Calculated properties

reaction Co(tmeda)Cl* → CoCl* + tmeda* on Co/Si-terminated CoSi(100), tmeda: tetramethylethylenediamine | r²SCAN+rVV10//rev-vdW-DF2 (remark: this method puts whole depositions too far uphill; the energy of spin polarization is rev-vdW-DF2's; the slab's lower magnetic state isn't used) | reaction energy for separately adsorbed reactants and products: 0.17 eV
aqueous-phase hydrolysis of the Si-O linkage by water in the Si(OH)3-OSi(OH)3 cluster representing SiO2, 3 additional explicit water molecules, pure water, associative mechanism | ωB97M-V/SMD//B3LYP-D4 (remark: this method missed its lab check) | ΔE‡_elec(gas) contribution to ΔG‡ (25 °C): -15.9 kJ/mol | implicit solvation contribution to the free energy barrier at 25 °C: 29.7 kJ/mol | ΔZPE term of the free-energy barrier ΔG‡ at 25 °C: 14.8 kJ/mol | thermal enthalpy part of the Gibbs energy barrier at 25 °C: -7.1 kJ/mol | contribution of the entropy of activation to ΔG‡ at 25 °C (−TΔS‡): 60.5 kJ/mol
amorphous Ga-Zn-O with Ga:Zn = 1:1, Zn atom (bonded to 4 O; 2.03 Å from the defect) at an O vacancy (charge +2; the missing O was bonded to 1 Ga and 3 Zn; nearest metals Zn at 2.0 Å, Zn at 2.3 Å, Zn at 2.5 Å, Ga at 3.2 Å and Ga at 3.2 Å) | HSE06 on r²SCAN geometries (remark: such values missed their lab check; a learned potential made the glass; includes a lasting rearrangement of the glass) | C_Q (e²qQ/h) of ⁶⁷Zn: 52.7 MHz
amorphous Al2O3 with 7.2 OH per nm², reaction O-H* + HfCl4 → O-HfCl3* + HCl at a full inhibitor layer of ethanol (bound by EtOH + OH* → C2H5O* + H2O; 5.4 per nm²), 1.11 nm² cell, gas at 10 Pa | transition-state theory on optB88-vdW//r²SCAN+rVV10 (remark: not checked against measurements; one patch of a glass that a learned potential made; the slab has a lower form; with estimated vibrations) | base-10 logarithm of the per-site net rate in s⁻¹ at 150 °C, assuming no competing reactions: -1.0 | base-10 logarithm of the per-site net rate in s⁻¹ at 250 °C, assuming no competing reactions: -0.8 | base-10 logarithm of the per-site net rate in s⁻¹ at 350 °C, assuming no competing reactions: -0.7
Nb-doped SnO2 (P42/mnm, 6.25% of Sn sites substituted, 1.7×10²¹ cm⁻³), periodically repeated neutral dopants, lattice constants fixed at the undoped r2SCAN values, no SOC | TASK on r²SCAN geometries (remark: not checked against measurements; dopant states pin the Fermi level, so the carrier count is an estimate) | CB group velocity divided by that of the pristine host, corrected for supercell folding and taken at the level one electron per impurity atom would reach: 0.97 | unfolded CB spectral weight at EF assuming 1 e⁻ per dopant: 91 % | niobium admixture in the conduction band at the level reached if each dopant gave one electron: 1.6 % | contribution of the replaced host atom to the conduction band before doping, at the Fermi level for one electron per dopant: 3.3 %
polar orthorhombic (space group No. 29, Pca2_1) Hf0.5Zr0.5O2 containing Mo on 12.5% of cation sites and compensating cation-site vacancies on 6.25% of cation sites, stress-free, one Zr14Hf12Mo4O64 SQS, monodomain, 1 = long axis, 3 = polarization direction with fluorite as the nonpolar reference | DFT (PBEsol) (remark: not checked against measurements) | elastic stiffness C11: 196 GPa | elastic stiffness C22: 277 GPa | elastic stiffness C33: 276 GPa | elastic stiffness C23: 107 GPa | elastic stiffness C13: 61 GPa | elastic stiffness C12: 96 GPa
clean NiAl(110) slab, O atom (bonded to C, and to Al of the surface; one of 2 alike) of intact adsorbed CO2, coverage = 1.08/nm2 | r²SCAN+rVV10 (remark: at best metastable, as a reacted form is lower) | bond length d(O-C): 1.30 Å | distance from adsorbate O to the bonded surface Al atom: 1.87 Å | height above the topmost non-hydrogen atom of the adsorbate-free surface: 1.8 Å
amorphous In-Ga-O with In:Ga = 1:2, Ga atom (bonded to 4 O; to 5 O without the defect; 1.75 Å from the defect) at an O vacancy (charge 0; the missing O was bonded to 2 In and 2 Ga; nearest metals Ga at 1.8 Å, In at 1.8 Å, Ga at 2.2 Å, In at 2.8 Å and Ga at 3.5 Å) | DFT (r2SCAN) (remark: such values missed their lab check; a learned potential made the glass; includes a lasting rearrangement of the glass) | C_Q(⁷¹Ga): -15.2 MHz | electric field gradient asymmetry parameter: 0.84
the gas-phase dissociative electron attachment e⁻ + Rh(acac)(C2H4)2 → Rh(acac)(C2H4)⁻ + C2H4, acac: acetylacetonato | r²SCAN-D4//ωB97X-D3(BJ) (remark: not checked against measurements) | thermochemical threshold at 0 K: 0.92 eV
perovskite SrTiO3:La,Sc (1 La_Sr + 1 Sc_Ti per 8 f.u.), one quasi-random cell, stress-free, space group R3, pseudocubic axes a ≤ b ≤ c, single domain at 0 K and fixed strain | DFT-LDA (remark: the same calculation in r2SCAN+rVV10 missed its lab check; seems to include a switch that may be irreversible; the cell is polar, so this may be a frozen ferroelectric's response; its symmetry isn't settled; omits the quantum motion that keeps real SrTiO3 non-polar) | secant permittivity along c between ±1 MV/cm: 189 | field-induced polarisation along c at 1 MV/cm, stiffer sense: 8.06 μC/cm2 | capacitive energy density on charging to 1 MV/cm along +c or −c, whichever is dielectrically stiffer: 3.54 J/cm³ | ΔPc at 1 MV/cm (E ∥ c, softer sense): 25.18 μC/cm2 | electrostatic energy density stored under a field of 1 MV/cm applied in the softer sense of the c axis: 10.33 J/cm³
AbC AcB-stacked antiparallel bilayer SnS2, under 2 GPa of vertical compressive stress, atomic planes lettered upward, capitals mark anions | DFT-LDA (remark: not checked against measurements) | VBM relative to the vacuum level above: -6.682 eV | energy of the conduction band bottom with the top-side vacuum level set to zero: -5.480 eV
non-crystalline In–Ga–Zn oxide with [In]:[Ga]:[Zn] = 1:1:4, Zn atom (bonded to 3 O; to 4 O without the defect; 1.73 Å from the defect) at an O vacancy (charge 0; the missing O was bonded to 1 Ga and 2 Zn; nearest metals Ga at 1.5 Å, Zn at 1.7 Å, Zn at 1.7 Å, Zn at 3.4 Å and Zn at 3.4 Å) | HSE06 on r²SCAN geometries (remark: such values missed their lab check; a learned potential made the glass) | C_Q (e²qQ/h) of ⁶⁷Zn: 14.6 MHz
gas-phase reaction PtBr2 → PtBr + Br | a collision-limit estimate on CCSD(T)//PBE0-D3(BJ) (remark: not checked against measurements; spin-orbit coupling is treated only roughly; the program warned about an electronic state) | upper-bound log10 k(p→∞) at 200 °C, with k in s⁻¹: -14.3 | upper-bound log10 k(p→∞) at 300 °C, with k in s⁻¹: -8.8 | upper-bound log10 k(p→∞) at 400 °C, with k in s⁻¹: -5.0
lanthanum- and gallium-doped Pca2_1 Hf0.5Zr0.5O2 with the two dopants on 3.12% and 3.12% of the cation sites respectively and 1.56% of the O sites vacant for charge compensation, unstressed, disorder represented by a single Hf15Zr15LaGaO63 quasirandom cell | r²SCAN+rVV10 (remark: not checked against measurements) | mean high-frequency relative permittivity: 4.88
P21/c-ZrO2, in-plane lattice fixed to the polar phase's (101) plane at +1% biaxial strain, most stable orientation of this phase | r²SCAN+rVV10 | effective coordination number (ECN) of Zr: 6.5 | mean bond length at Zr sites: 2.141 Å | effective coordination number (ECN) of O: 3.3 | mean bond length at O sites: 2.138 Å
reaction CH3CH2CH2(a) → CH3CH2CH(a) + H(a) on δ-Ni2Si(100), Ni termination, b < a < c axis convention | r²SCAN+rVV10//rev-vdW-DF2 (remark: not checked against measurements) | reaction energy for separately adsorbed reactants and products: 0.37 eV